Compound & Symmetry & System & Theory & Remark & Result \\
\hline
ordered HgSe$_{0.75}$S$_{0.25}$ & Cm & - & r²SCAN+D4 & doubtful: the cells may differ in a second way, such as a distortion that only some of them made, so their differences needn't come from the stated change & reflectance at 589 nm 30.12 % \\
inverse perovskite InNTi$_3$ & - & - & MN15-L & - & reflectance at 589 nm 52.38 %; refractive index at 589 nm 4.780; extinction coefficient at 589 nm 2.596; refractive index at 193 nm 1.498; extinction coefficient at 193 nm 2.645 \\
ordered V$_3$Ge$_{0.5}$Si$_{0.5}$ & Pm$\bar{3}$ & pressurized to 6 GPa & r²SCAN+rVV10 & - & reflectance at 589 nm 60.21 %; refractive index at 589 nm 3.936; extinction coefficient at 589 nm 3.900; refractive index at 193 nm 1.792; extinction coefficient at 193 nm 2.178 \\
Ag$_2$BaPbSSe$_3$ & Cm & in the BaAg$_2$GeSSe$_3$ lattice & DFT (PBEsol) & - & reflectance at 589 nm 28.10 %; refractive index at 589 nm 2.969; extinction coefficient at 589 nm 0.874; refractive index at 193 nm 1.470; extinction coefficient at 193 nm 1.896 \\
Hf2VIn & P4/mmm & +0.5% biaxial strain in the (001) plane & DFT-LDA & - & reflectance at 589 nm 52.93 %; refractive index at 589 nm 4.328; extinction coefficient at 589 nm 2.897; refractive index at 193 nm 1.175; extinction coefficient at 193 nm 2.050 \\
Al$_4$Ni$_3$Ru$_2$Ti & P4mm & - & r2SCAN meta-GGA & - & reflectance at 589 nm 46.85 %; refractive index at 589 nm 3.097; extinction coefficient at 589 nm 2.554; refractive index at 193 nm 1.629; extinction coefficient at 193 nm 2.132 \\
ordered Zn$_{0.25}$Hg$_{0.75}$S$_{0.25}$Te$_{0.75}$ & Pmm2 & - & r2SCAN meta-GGA & - & reflectance at 589 nm 36.35 %; refractive index at 589 nm 3.488; extinction coefficient at 589 nm 1.333; refractive index at 193 nm 1.772; extinction coefficient at 193 nm 2.052 \\
MoO$_2$Pb & P3m1 & - & MS-B86bl & - & reflectance at 589 nm 62.56 %; refractive index at 589 nm 1.339; extinction coefficient at 589 nm 2.972; refractive index at 193 nm 2.079; extinction coefficient at 193 nm 1.094 \\